Simulation summary

CrZn [P4/nmm] by HSE06 -> enthalpy of formation 0.67 eV atom⁻¹
BrI2Li3 [Imm2] by LDA -> CBM effective mass 0.35 m_e
BaFeMnP2 [I-4m2] by optB88-vdW -> density of states N(E) averaged over approximately EF ± 0.4 eV 0.866 states/eV per atom, spin polarization near EF -32.26 %, max. atomic spin moment ms 0.809 μ_B
Ruddlesden-Popper Ba2O4Zr [I4/mmm], +3% [001] uniaxial strain by HSE06+BSE -> optical reflectivity at a wavelength of 589 nm 13.59 %, refractive index at 589 nm 2.168